When HfSi2O6 (C2/c) is calculated with the RPA on the volume (on r2SCAN's orbitals), the RPA equilibrium volume is 12.56 Å3/atom. When HgGeS (P21/m) is calculated with r2SCAN+rVV10, the E_f is -0.12 eV per atom. When the (131) surface of Zr2TaC2 (C2/c) is calculated with r²SCAN, the work function φ is 3.69 eV. Experimentally, WAl4 (Cm) has a density of 6.04 g/cm³ (X-ray). We ran r²SCAN on WAl4 (Cm) and found that its crystallographic density Dx is 6.12 g/cm^3, its formation energy ΔEcp relative to the most competing phases is 34 meV/atom, its cohesive energy per atom is 4.62 eV per atom and its N(EF) is 0.33 per eV per atom. When SrAg2Ge2 (I4/mmm) is calculated with r²SCAN, the computed bandgap energy is 0.00 eV. We ran r2SCAN+rVV10 on ordered Hg0.5Zn0.5Se0.5S0.5 (R3m) and found that its compression modulus is 65 GPa. We ran r2SCAN+rVV10 on diindium triselenide (Imm2) and found that its net magnetization is 0.00 μ_B/atom. We ran r2SCAN+rVV10 on SrLaZnRuO6 (Pc) and found that its maximum local magnetic moment is 1.55 μB, its magnetization is 0.00 T and its energetic preference for ferromagnetism over the lowest-lying alternative ordering is -18 meV per magnetic atom.